| Formula | System | Method | Sb–Ge distance to the 4 nearest Ge neighbors [angstrom] | Longitudinal force constant ΦL(Sb–Ge) for the 4 Ge atoms nearest to Sb [eV/Å²] |
|---|---|---|---|---|
| zincblende GeSi | Sb incorporated on the Si sublattice (Sb_{Si}), ordered model, q = +1 | DFT-r2SCAN | 2.62 | 6.6 |